Computed values

| Compound | System | Theory | Remark | Result |
|---|---|---|---|---|
| thermal ALD of Ni on Ni(111) from NiCl2, then SiH4 | doses: 10 Pa for 2 s then 100 Pa for 10 s, with 5 s purges | a mean-field microkinetic model on RPBE//rev-vdW-DF2 (worse than guessing on published processes) | this model missed its lab check; growth may be false or begin too cold, as the functionals may put it too far downhill; some by-products' volatility is assumed; self-limited growth, with solid Ni2Si favoured | net Ni GPC at 100 °C 17 atoms/nm² |
| thermal ALD of NiSi on Ni/Si-terminated NiSi(010) (axes b < a < c) from Ni(iPr-amd)2, then SiH4 | doses: 10 Pa for 2 s then 100 Pa for 10 s, with 5 s purges, iPr-amd: N,N'-diisopropylacetamidinate | a mean-field microkinetic model on RPBE//rev-vdW-DF2 (worse than guessing on published processes) | this model missed its lab check; may include a sideways shift of the top layer, which this method favours; growth from the precursor alone may be false; the precursor already loosens a ligand as it lands; the model has no sink for the precursor's carbon, so any that stays limits growth; saturation is unsure, as dense layers rebuild the surface; no growth of NiSi; that may be false, as this functional puts deposition too far uphill | net Ni GPC at 400 °C 0.00 atoms/nm²; net Si GPC at 400 °C 0.00 atoms/nm² |